When the reaction Si-H* + HfCl4 → Si-Cl* + HfHCl3 on Si-H-terminated α-cristobalite SiO2(101) (4.9 groups/nm²) (1.63 nm² cell, gas at 10 Pa) is calculated with transition-state theory on r2SCAN+rVV10 (remark: this method missed its lab check on sticking probabilities), the log10 of the net rate per site in s⁻¹ at 150 °C, ignoring competing reactions is -9.1, the log10 of the net rate per site in s⁻¹ at 250 °C, ignoring competing reactions is -7.5, the log10 of the net rate per site in s⁻¹ at 350 °C, ignoring competing reactions is -6.3 and the log10 of the net rate per site in s⁻¹ at 450 °C, ignoring competing reactions is -5.5. We ran transition-state theory on r2SCAN+rVV10 on the reaction [C4H9S]* + Ru(cymene)(chd) → [C4H9S]Ru(cymene)* + chd (Ru(cymene)(chd) = (1,3-cyclohexadiene)(p-cymene)ruthenium) at a full inhibitor layer of butanethiol (bound by BuSH → C4H9S* + ½ H2; 5.7 per nm²) on bare Ru(0001) (1.57 nm² cell, gas at 10 Pa) (remark: not checked against measurements; from a constrained structure, not a true saddle; the final products' energy is unknown; with estimated vibrations) and found that its log10 of the net rate per site in s⁻¹ at 150 °C, ignoring competing reactions is -88.4, its log10 of the net rate per site in s⁻¹ at 250 °C, ignoring competing reactions is -72.1 and its log10 of the net rate per site in s⁻¹ at 350 °C, ignoring competing reactions is -60.9.